Calculated properties

the reaction HCO* → CO* + H* on Al/Cu-terminated η2-CuAl(001) (axes b < c < a) by r²SCAN+rVV10//rev-vdW-DF2 (remark: the same calculation in rev-vdW-DF2 missed its lab check) -> activation energy from the adsorbed reactant 0.91 eV
freestanding (001)-oriented ZrO2 thin film 6 cation layers thick, cut from the ferroelectric orthorhombic Pca2_1 phase, polar axis c, with 1 × (O added as a peroxide) on each face per 27 Å² cell, faces named by its polarization as cut by r²SCAN on r²SCAN+rVV10 geometries (remark: not checked against measurements; the film left that phase as it relaxed, and what it became depends on the search) -> vacuum level offset ΔE_vac (positive polar face minus negative polar face) 0.00 eV
(111)-oriented silicon with hydrogen surface termination outside the reaction site, band of the Si-H stretch of SiH bonded to two Cl and Si (one mode per cell) at the reacting site after the step SiHCl3(g) → SiHCl2* + Cl* (at two neighbouring top atoms (bare Si and bare Si)), computational cell 1.2 nm² in area by r²SCAN+rVV10 (remark: the product may have lower forms) -> average interatomic distance in the bonds that stretch 1.479 Å, interatomic force constant along the bond axis, from the Cartesian Hessian 17.1 eV/Å²
CH3(ads) → CH2(ads) + H(ads) on Mo(321) (CH3 precoverage 7.2 nm⁻²), slab area 1.11 × 10⁻¹⁴ cm² per cell by harmonic transition-state theory on r²SCAN+rVV10//rev-vdW-DF2 (remark: the same calculation in rev-vdW-DF2 missed its lab check on clean surfaces' barriers; the search may have missed a lower arrangement of the layer) -> log10 k_fwd (s⁻¹) at 200 °C 9.4, log10 k_fwd (s⁻¹) at 300 °C 10.0, log10 k_fwd (s⁻¹) at 400 °C 10.5, log10 of the reverse rate constant in s⁻¹ at 300 °C, per site at unit coverages 4.1
pristine Al(111), ordered monolayer of the carboxylic acid C11H5F17O2 (R-COOH → RCOO* + ½ H2, R = 1H,1H,2H,2H-perfluorodecyl), molecules packed at 2.42 per nm², 1 to a cell by r²SCAN+rVV10 on rev-vdW-DF2 geometries (remark: not checked against measurements) -> work function of the bare surface 4.16 eV
amorphous In-Ga-Zn-O (In:Ga:Zn = 2:3:1), Ga atom (neighbours O at 1.84, 1.84 and 1.86 Å; H at 1.67 Å; nearest metal Ga at 3.01 Å; 1.67 Å from the defect) at interstitial H (charge -1; as H on metal; nearest metals Ga at 1.7 Å, Zn at 1.7 Å, Ga at 2.5 Å, In at 3.5 Å and In at 3.6 Å) by LAK ΔSCF on r²SCAN geometries (remark: not checked against measurements; a learned potential made the glass; usually not the lowest form at this charge; includes a lasting rearrangement of the glass; without the cell's charged background, about 0.2 eV higher per unit of positive charge) -> ΔEB(Ga 2p) with respect to the pristine-film Ga average 0.03 eV
gas-phase reaction CoCp(CO)(NH3) → CoCp(NH3) + CO by a collision-limit estimate on CCSD(T)//PBE0-D3(BJ) (remark: not checked against measurements; a ground state's spin is unsure; the program warned about an electronic state) -> log10 of the upper limit to the high-pressure-limit rate constant (s⁻¹) at 200 °C 5.3, log10 of the upper limit to the high-pressure-limit rate constant (s⁻¹) at 300 °C 7.3, log10 of the upper limit to the high-pressure-limit rate constant (s⁻¹) at 400 °C 8.8
H-covered 4H-SiC(11-20) (bare starting surface, 1.9 H nm⁻²), periodic surface cell, 1.07 nm² in area by r²SCAN+rVV10 -> mean net atomic charge (Bader) of added H with 1 C neighbors 0.04 e, mean H-C bond length for added hydrogen bonded to 1 C 1.098 Å
zinc substituting for aluminum near the interface of amorphous Al2O3 on amorphous InGaZnO4, at a depth of 2.0 Å in amorphous Al2O3 from interface 2, 4-fold coordinated by O by DFT-HSE06 (remark: one site in one model; a metastable level; the glass itself may hold the carrier; this method missed its lab check) -> (0/-1) charge transition level above the VBM of amorphous InGaZnO4 0.95 eV, separation between the amorphous InGaZnO4 conduction-band edge and the 0/-1 trap level, EC − Et 1.67 eV, (0/-1) charge transition level above the VBM of amorphous Al2O3 0.75 eV, separation between the amorphous Al2O3 conduction-band edge and the 0/-1 trap level, EC − Et 4.69 eV
Se-substituted 3C-SiC (F-43m) at a doping level of 1.5×10²¹ atoms/cm³ (3.12% of C lattice positions), neutral dopants arranged periodically, fixed undoped r2SCAN cell, without spin-orbit interaction by HSE06 on r²SCAN geometries (remark: this method missed its lab check) -> theoretical ΔEg on doping (host-like band edges) -0.173 eV
V_O near the HfSiO4/Si(001) interface, in amorphous HfSiO4, 0.8 Å from interface 1 with the upper Si(001) face, site coordinated by 2 Si by DFT-r2SCAN (remark: one site in one model; one charge is only metastable; a nearby site is lower; a lower state of another sort isn't counted; a lower structure may be missing; the same calculation in HSE06 missed its lab check) -> defect level (+2/+1) above EV of silicon -0.25 eV, defect level (+2/0) above EV of silicon -0.58 eV
Ag(111) slab, initially bare, with O surface coverage of 10.4 atoms per square nanometre, periodic surface cell, 0.86 nm² in area by r²SCAN+rVV10 (remark: a rebuilt layer, which a real surface needn't reach; from a provisional projection) -> mean oxygen–silver ICOHP for added oxygen that is 4-fold coordinated by silver and sits over 0.6 Å below at least one of those atoms -1.65 eV, average O-Ag bond order (ICOBI) for added O bonded to 4 Ag (at least one of them more than 0.6 Å above the O) 0.25